Calculated properties

According to LDA, tetragonal ordered W0.5Mo0.5(100) surface [P4/nmm] (4.4-Å-thick slab) (remark: doubtful) has a density of states within about 0.2 eV of the Fermi level of 0.898 states/eV per atom.

At the HSE06 level, cubic IrMo3 [Pm-3n] shows a density of states within about 0.4 eV of the Fermi level of 0.920 states/eV per atom.

According to PET-OMat-S (machine-learned potential), a neutral vacancy on the phosphorus sublattice (site 6 of 6) in rhombohedral Ga7P6Sb [R3m] (42-atom supercell, elemental reference states) has a formation energy of 2.94 eV.

At the HSE06 level, the (10-10) surface of NbNi2Al [P63/mmc] (10.4 Å film) shows a work function of 3.94 eV.

At the HSE06 level, the (11-20) surface of SrRhF6 [R-3m] (7.2 Å film) shows a largest spin moment on one atom of 0.667 μB.

According to r2SCAN, Pd2Pt6Si [Immm] (remark: doubtful: the cell and its end members may not have kept one structure) has an energy of mixing from Pd8Si and Pt8Si in the I4/mmm structure of 1.641 meV/atom.

At the r2SCAN level, a neutral vacancy on the potassium sublattice (site 2 of 2) in trigonal K3Nb2O9Ti [P-3m1] (30-atom supercell, elemental reference states) shows a formation energy of 5.08 eV.

At the r2SCAN level, monoclinic As2CsInMg [C2/m] shows a volume of 32.6 Å³ per atom.

At the r²SCAN+D3(BJ) level, tetragonal CuGe2O7Sr2(100) surface [P-421m] (12.4-Å-thick slab) shows an electron affinity of 3.72 eV.

According to HISS, the (11-20) surface of PdCo2NiGe2 [P3m1] (4.0 Å film) has a density of states within about 0.2 eV of the Fermi level of 0.281 states/eV per atom, a spin polarisation near the Fermi level of 11.84 % and a largest spin moment on one atom of 1.931 μB.

According to HSE06, gallium incorporated on the silicon sublattice (next to 4 Pt, 3 Si and 3 Ti) in orthorhombic PtSi2Ti [Pmn21] (1 of 16 replaced) has a density of states within about 0.4 eV of the Fermi level of 0.321 states/eV per atom.

At the LDA level, a neutral vacancy on the indium sublattice (site 5 of 5) in triclinic AlIn5PSb5 [P1] (36-atom supercell, elemental reference states) (remark: doubtful: it includes the strain energy of another functional's geometry) shows a formation energy of 2.42 eV.

According to PET-OMat-S (machine-learned potential), orthorhombic BiCaRh [Pnma] has a formation energy of -0.54 eV per atom.

According to r2SCAN, tungsten incorporated on the antimony sublattice (5-fold site) in stibnite S3Sb2 (1 of 16 replaced) (remark: doubtful: it includes the strain energy of another functional's geometry) has a substitution energy of 1.00 eV.

According to MS0, a neutral H interstitial in Ge4Si11C [Cm] (32-atom cell, from the pure elements) (remark: doubtful: it includes the strain energy of another functional's geometry) has a formation energy of -0.40 eV.

At the HSE06 level, the (100) surface of CaMgZn2Al [I-4m2] (6.3 Å film) shows a density of states within about 0.2 eV of the Fermi level of 0.453 states/eV per atom.

At the HSE06 level, S substituting for N (site 2 of 3) in Ca2MoN3 [P-1] (1 in 18) (remark: doubtful) shows a computed widest gap near the Fermi level of 1.256 eV.

At the SevenNet-l3i5 (machine-learned potential) level, Sr2SiO4 [P21/m] shows a formation energy of -2.97 eV per atom. Experimentally, Sr2SiO4 (phase not stated) has a formation enthalpy of -2270.5 kJ/mol (298 K).

According to r2SCAN, the (001) surface of B20 NiSi [P213] (6.7 Å film) has a work function of 4.68 eV. As measured, NiSi (Pnma) has a work function of 4.7 eV.

According to rSCAN, bromine incorporated on the oxygen sublattice in cubic CdO [Fm-3m] (1 of 16 replaced) (remark: doubtful: it includes the strain energy of another functional's geometry) has a substitution energy of 3.08 eV.

According to LDA, a (100) film of Au3Ag8 (about 9 Å thick ({510} on the underlying cubic axes), with Zn for the outermost Ag) has a work function of 4.31 eV.

At the PBEsol level, orthorhombic B4Ta2Ti [Immm] shows a density of states within about 0.4 eV of the Fermi level of 0.190 states/eV per atom.

At the PBEsol level, trigonal ordered LiBa0.5Sr0.5Sb(11-20) surface [P-3m1] (12.1-Å-thick slab) shows a surface energy of 0.64 J/m².

At the PET-OMat-S (machine-learned potential) level, MgBe2Hg9S6Te6 [Cm] shows a formation energy of -0.25 eV per atom.